First-principles data

compound; space group; theory; calculated bandgap energy [eV]
ScAl4InN6; #12; PBEsol; 2.4